First-principles data

bare CoSi2(111) slab whose topmost trilayer is Si–Co–Si, surface Co atom (bonded to 7 Si, and to Br of the adsorbate; 0.5 Å below the adsorbate-free surface's top heavy atom) beside reacted HBr (split into Br (on Co and Si) and H (on Co)), coverage 0.91 per nm² / PBEsol ΔSCF on r2SCAN+rVV10 geometries (remark: its lab check passed, but had no case like this; its calibration, in a metal, may not carry over; other products may be lower) / core-level Co 2p3/2 binding energy (from the Fermi level, calibrated to one measured line): 778.28 eV
bare Co(0001), surface Co atom (bonded to 9 Co, and to Ga of the adsorbate; level with the adsorbate-free surface's top heavy atom; one of 3 alike) beside reacted GaMe3 (split into CH3Ga (on Co) and 2 × CH3 (on Co)), coverage 1.19 per nm² / PBEsol ΔSCF on r2SCAN+rVV10 geometries (remark: its lab check passed, but had no case like this; its calibration, in a metal, may not carry over; other products may be lower; about the mean of a spin-split line) / core-level Co 2p3/2 binding energy (from the Fermi level, calibrated to one measured line): 778.20 eV